compound, space group, system, theory, remark, work function φ [eV], expt.
CuO, -, "(101) film, about 8 Å thick", PBE+D4, -, 5.34, -
tetragonal CaBe2Ge2, P4/nmm, "(100) slab, 12.1 Å film", GGA-PBE, -, 3.87, -
rock salt LaTe, -, "(001) slab, 16.2 Å film", PBE+SOC, -, 2.90, -
Li2PdGa, F-43m, "(110) surface, 6.4 Å film", GGA-PBE, -, 3.40, -
TiCuAl, P3m1, "(11-20) surface, 5.6 Å film", LDA, -, 3.61, -
trigonal TiMoC, P3m1, "(11-20) slab, 4.5 Å film", RPBE, -, 2.93, -
orthorhombic TiTaAl4, Amm2, "(010) slab, 7.8 Å film", r²SCAN, -, 4.35, -
Co2ZrGa Heusler alloy, -, "(110) slab, 8.5 Å film", r²SCAN, doubtful, 3.94, -
SrAlGe, P-6m2, "(11-20) surface, 4.3 Å film", LDA, -, 3.62, -
NiB, -, "thin film exposing the (001) face, about 9 Å thick, with C for the outermost B", GGA-PBE, -, 5.10, -
RhCo, R-3m, "(10-10) surface, 6.1 Å film", r²SCAN, -, 4.57, -
trigonal NbWCN, P3m1, "(11-20) slab, 5.8 Å film", r2SCAN+SOC, -, 4.35, -
beta-Sn, I4_1/amd, "(100) slab, 14.6 Å film", optB86b-vdW, -, 4.28, work function 4.4 eV ((100) face)
orthorhombic LaAu, Cmcm, "(010) slab, 22.7 Å film", r²SCAN, -, 2.72, -
vulcanite CuTe, Pmmn, "two-dimensional crystal, 1 layer", LDA, -, 4.80, -
hcp Ru, P63/mmc, "(10-10) surface, 18.8 Å film", RPBE, -, 4.34, "work function 4.6 eV (single crystal, (10-10) face, recommended from several methods)"
rock-salt HfC, Fm-3m, "(110) surface, 8.1 Å film", LDA, -, 4.02, HfC (Fm-3m): work function 3.4 eV
monoclinic Mo2ReS6, Cm, "two-dimensional crystal, 1 layer", LDA, -, 4.52, -
BiSb3Se6, -, "Ti substituting for Sb (site 1 of 3) in a sheet, 1 in 6", LDA, doubtful, 4.94, -
CrPCl, P3m1, "sheet, 2 layers", rev-vdW-DF2, doubtful, 6.36, -
SnSTe, P3m1, "sheet, 3 layers", r²SCAN, doubtful, 5.71, -
tetragonal TaMoN, P4/nmm, "(100) slab, 4.6 Å film", GGA-PBE, -, 4.10, -
hexagonal Ni2SeS, P-6m2, "(11-20) slab, 7.1 Å film", GGA-PBEsol, -, 4.91, -
hexagonal Mn3Ir, P6_3/mmc, "(10-10) slab, 8.9 Å film", r2SCAN+rVV10, doubtful, 4.99, -